{"formula": "PdPtGe (100) surface", "sg": "P4/nmm", "case": "film 5.7 angstroms in thickness", "xc": "GGA-PBEsol", "surface energy [J/m²]": 1.5}
{"formula": "CaCuBi", "sg": "P6₃mc", "xc": "GGA-PBEsol", "lattice constant a [Å]": 4.591, "lattice constant c [Å]": 7.540, "density [g/cm³]": 7.543, "mean distance to the nearest neighbour [Å]": 2.820, "shortest distance between two atoms [Å]": 2.739}
{"formula": "LaZrPd₂Sb₂", "sg": "P3̄m1", "xc": "rev-vdW-DF2", "remark": "doubtful: it includes the strain energy of another functional's geometry", "formation energy [eV per atom]": -0.9}
{"formula": "YCuSnS₃", "sg": "Ama2", "case": "Ag_Cu center, 1 of 6 replaced", "xc": "SevenNet-l3i5 (machine-learned potential)", "substitution energy [eV]": 0.5}
{"formula": "rocksalt zirconium carbide", "sg": "Fm3̄m", "experimental value": "a = 4.698 Å (face-centred cubic)", "xc": "GGA-PBEsol", "lattice constant a [Å]": 4.669}
{"formula": "FrCuO (100) surface", "sg": "Cmcm", "case": "film 15.2 angstroms in thickness", "xc": "HISS+SOC", "ionization energy [eV]": 3.4}
{"formula": "C40 chromium disilicide", "case": "Au_Si center, 1 of 18 replaced", "xc": "GGA-PBEsol", "remark": "doubtful: the moment doesn't fit the electron count, so bands are partly filled on this k-mesh", "net spin moment of the cell [μB]": 0.674, "largest spin moment on one atom [μB]": 0.156}
{"formula": "In₃GaAl₃As₇", "sg": "Imm2", "case": "V_As⁰ center (site 5 of 7), periodic cell with 28 atoms", "xc": "HSE06", "computed widest gap near the Fermi level [eV]": 0.362, "computed gap between filled and empty levels [eV]": 0.000}
{"formula": "Cd₂Zn₅S₅Se₂", "sg": "R3m", "xc": "GGA-PBEsol", "bulk modulus [GPa]": 68}
{"formula": "Cs₂Lu₂Bi₂S", "sg": "I4/mmm", "case": "V_Lu⁰ center, supercell size: 35 atoms, reference: pure elements", "xc": "HSE06", "remark": "doubtful: it includes the strain energy of another functional's geometry", "formation energy [eV]": 3.1}
{"formula": "NpS₂ (001) surface", "sg": "P4/nmm", "case": "film 7.5 angstroms in thickness", "xc": "HISS", "remark": "doubtful: this k-mesh is coarse for a metal", "work function [eV]": 5.7}
{"formula": "Cs₂NbCl₄I₂", "sg": "I4/mmm", "xc": "PET-OMat-S (machine-learned potential)", "volume [Å³ per atom]": 39}
{"formula": "HfTa₃C₃", "sg": "R3m", "xc": "BEEF-vdW", "density of states within about 0.4 eV of the Fermi level [states/eV per atom]": 0.411}
{"formula": "NiCu6Zn", "sg": "P4/mmm", "xc": "mBEEF", "remark": "doubtful: it includes the strain energy of another functional's geometry", "formation energy [eV per atom]": 0.0}
{"formula": "Hf₄CuZn₃ (110) surface", "sg": "P4/mmm", "case": "film 11.4 angstroms in thickness", "xc": "PET-OMAD-S (machine-learned potential)", "surface energy [J/m²]": 1.9}
{"formula": "MgSc₄Zr", "sg": "P4/mmm", "xc": "rVV10", "remark": "doubtful: it includes the strain energy of another functional's geometry", "formation energy [eV per atom]": 0.0}
{"formula": "Sr3NiPtO6", "sg": "R-3c", "xc": "PBEsol+DMFT", "largest lasting moment of a d shell in the paramagnet [μB]": 1.911, "largest instantaneous moment of a d shell [μB]": 1.938}
{"formula": "UIrSn", "sg": "P6̄2m", "case": "Fe_Ir center (next to 6 Sn and 3 U), dopant: Fe, 16.7%", "xc": "LDA", "density of states within about 0.4 eV of the Fermi level [states/eV per atom]": 2.024, "spin polarisation near the Fermi level [%]": 67.68, "net spin moment of the cell [μB]": 11.28, "largest spin moment on one atom [μB]": 1.826}
{"formula": "TiCoAl", "sg": "I4mm", "case": "(100) surface, 7.0 Å film", "xc": "GGA-PBEsol", "surface energy [J/m²]": 2.5}
{"formula": "In2AlNAs2", "sg": "P3m1", "xc": "r2SCAN+D3(BJ)-ATM", "computed band gap [eV]": 0.0}
{"formula": "RuPdGaAl", "sg": "F-43m", "case": "Si substituting for Ga, 1 in 8", "xc": "PET-MAD-S 1.6 (machine-learned potential)", "substitution energy [eV]": 0.0}
{"formula": "La5Ge2Te", "sg": "Fmmm", "case": "Al substituting for Ge (site 2 of 2), 1 in 8", "xc": "HSE06", "density of states within about 0.4 eV of the Fermi level [states/eV per atom]": 0.911}
{"formula": "Ba₄Ti₄P₇N", "sg": "I4̄2m", "xc": "r²SCAN", "volume [Å³ per atom]": 24}
{"formula": "CoPdPt₂Cu₁₀", "sg": "Pm", "xc": "GGA-PBEsol", "density of states within about 0.4 eV of the Fermi level [states/eV per atom]": 0.501, "spin polarisation near the Fermi level [%]": -29.61, "largest spin moment on one atom [μB]": 1.615, "energy of mixing from CoPtCu5 and PdPtCu5 in the R3m structure [meV/atom]": 4.379}